Calculated properties

| formula | symmetry | case | method | remark | isotropic component of the aluminum-27 hyperfine interaction [MHz] | axial part b of the aluminum-27 hyperfine interaction (A∥ = A_iso + 2b) [MHz] |
|---|---|---|---|---|---|---|
| wurtzite AlN | P63mc | O on N's site next to Zr on Al's site, charge +1, spin 1/2, about Cs symmetry, nucleus: Al with 4 N at 1.87 to 1.90 Å, 3.3 Å from the atom with the most spin | r2SCAN on HSE06 geometries | the isotropic part lacks core polarization | 21.0 | 1.57 |
| alpha-Al2O3 | - | Co_Al, charge -2, spin 1, about C3 symmetry, nucleus: Al with 6 O at 1.77 to 2.02 Å, 3.18 Å from the atom with the most spin, mean of 3 alike | DD-PBE0 on HSE06 geometries | the isotropic part lacks core polarization | -0.66 | 0.62 |